When ZrGe (Cmcm) ((001) in-plane biaxial strain of -1.5%) is calculated with DFT-LDA, the average DOS within approximately ±0.2 eV of the Fermi level is 0.317 states/eV per atom, the Fermi-surface average of vF is 4.359 10⁵ m/s, the strain-induced change in total energy is 6.625 meV per atom and the mean in-plane stress (negative in compression) is -3.880 GPa.
When Sb2SSeTe (P21/m) ((010) in-plane biaxial strain of +2%) is calculated with vdW-DF-cx, the calculated bandgap energy is 0.17 eV.
We ran HSE06 hybrid DFT on CaLaAuGa (F-43m) and found that its enthalpy of formation is -0.67 eV atom⁻¹.
We ran HSE12s on FeMn3B2 (Fmm2) ((001) in-plane biaxial strain of -1%) and found that its volume is 8.2 Å^3/atom.
When CsK2BiO4 (I-42m) (under an applied pressure of 5 GPa) is calculated with r2SCAN meta-GGA, the static dielectric constant κ is 8.1.
When BaSrSn2N4 (I-4) is calculated with r2SCAN meta-GGA, the softest optical mode frequency at q = 0 (negative if unstable) is 105.2 cm⁻¹, the average high-frequency dielectric constant is 6.058 and the directionally averaged long-wavelength refractive index is 2.461.
We ran DFT (PBEsol) on Pb2CdS2Se (Cm) ((001) in-plane biaxial strain of +2%) and found that its strain-induced change in total energy is 4.641 meV per atom and its mean in-plane stress (negative in compression) is 1.419 GPa.
We ran rMS-RPBEl on W3Ru (Pm-3n) and found that its enthalpy of formation is 0.08 eV atom⁻¹.